Simulation summary

1. Ga on Hf's site near the interface of amorphous HfO2 on amorphous InGaZnO4, 5.9 Å into the amorphous HfO2 from interface 2, at a site bonded to 7 O: HISS (remark: one site in one model; shallow levels aren't counted) stable defect charge at EF − EV = 0, with EV that of a-InGaZnO4 1 e, thermodynamically stable charge state for EF at the a-InGaZnO4 CBM -1 e
2. O vacancy with 2 N in place of 2 O beside it near the interface of amorphous SiO2 on amorphous InGaZnO4, a-SiO2 side of interface 1, d = 0.3 Å: DFT-r2SCAN (remark: one site in one model; shallow levels aren't counted; involves a charge at which two N have bonded as N2 or its anion; the defect moves or rebonds away from this site; includes a wider rearrangement of the stack) stable defect charge at EF − EV = 0, with EV that of a-InGaZnO4 4 e, thermodynamically stable charge state for EF at the a-InGaZnO4 CBM 0.00 e
3. V_O–S complex near the a-Al2O3/a-InGaZnO4 interface, a-Al2O3 side of interface 1, d = 5.1 Å: TASK (remark: one site in one model; shallow levels aren't counted; the passivant doesn't stay bonded at the defect; the defect moves or rebonds away from this site; includes a wider rearrangement of the stack; a more oxidized form may be more stable) stable defect charge at EF − EV = 0, with EV that of a-InGaZnO4 6 e